crystal & symmetry & theory & electronic contribution to the dielectric constant from r2SCAN & experiment \\
\hline
TaBO4 & #141 & r²SCAN & 4.78 & - \\
MgZn2N2 & #164 & r²SCAN & 7.13 & - \\
Na2BeSiO4 & #7 & r²SCAN & 2.51 & - \\
chalcopyrite ZnGeP2 & I-42d & r²SCAN & 10.42 & electronic permittivity 10.07 (chalcopyrite) \\
BePO2F3 & #46 & r²SCAN & 1.86 & - \\
γ-In2Se3 & P61 & r²SCAN & 6.80 & In2Se3 (phase not stated): electronic permittivity 9.53 \\
orthorhombic InVO4 & - & r²SCAN & 3.89 & - \\
vacancy-ordered double perovskite Cs2TeI6 & - & r²SCAN & 5.22 & - \\
BiHgO2Br & #15 & r²SCAN & 5.31 & - \\
Rb2PbF6 & Fm-3m & r²SCAN & 2.16 & - \\
MgBeO2 & #33 & r²SCAN & 2.89 & - \\
TlAlMo2O8 & P-3m1 & r²SCAN & 3.26 & - \\
PbSn3O8 & #65 & r²SCAN & 4.69 & - \\
double perovskite Pb2MgTeO6 & #148 & r²SCAN & 5.07 & - \\
Na2Mg(SeO4)2·2H2O & #2 & r²SCAN & 2.58 & - \\
chalcopyrite-type CuPN2 & - & r²SCAN & 6.01 & - \\
NaGe2N3 & Cmc21 & r²SCAN & 4.74 & - \\
NaHSO4·H2O & Cc & r²SCAN & 2.14 & - \\
Cs2GeI2Cl4 & I4/mmm & r²SCAN & 3.82 & - \\
SrCuScSe3 & #63 & r²SCAN & 7.72 & - \\
K2TlCl3 & Immm & r²SCAN & 2.86 & - \\
LiGaW2O8 & P2/c & r²SCAN & 4.40 & - \\
Rb3Bi2Br9 & #1 & r²SCAN & 3.29 & - \\
PdSeO3 & P21/m & r²SCAN & 4.82 & - \\